We ran OFR2 on Ni7Cu [Fm-3m] and found that its mean atomic volume is 10.5 Å3/atom.
We ran vdW-DF2 on SnPbTi2O6 [I4mm] and found that its mean atomic volume is 14.8 Å3/atom.
We ran r2SCAN+SOC on In5AlAs2Sb4 [P3m1] (+1% biaxial strain in the (0001) plane) and found that its strain energy E_s is 1.940 meV/atom and its average in-plane stress (σ_xx + σ_yy)/2 (tensile > 0) is 0.963 GPa.
We ran TASK on Na2AuCuSe2 [C2/m] and found that its effective mass of electrons is 0.41 m₀.
We ran r2SCAN+D3(BJ) on P2S3 [Pmn21] (remark: without LO-TO splitting) and found that its highest optical phonon frequency at Γ is 513 cm^-1.
When NbAg2Cu [P4/mmm] is calculated with GGA-PBEsol, the density of states N(E) averaged over approximately E_F ± 0.2 eV is 1.224 states/eV per atom, the mean magnitude of the group velocity on the Fermi surface is 2.232 10⁵ m/s, the spin polarisation in the vicinity of the Fermi level is -11.11 %, the maximum spin magnetic moment on a single atom is 0.659 μ_B, the polarization-averaged intraband plasma energy is 3.686 eV and the free-carrier plasma energy in the ab plane is 4.257 eV.
We ran HSE06 hybrid DFT on MgZn4Se2Te3 [I-4m2] (+2.4% uniaxial strain along [001]) and found that its strain averaged over the two transverse directions is -0.836 %.
When CuAgCdGeS2Te2 [P1] is calculated with SOGGA, the energy relative to the composition-weighted average of Cu2CdGeS2Te2 and Ag2CdGeS2Te2 in their C2 forms is -0.742 meV/atom.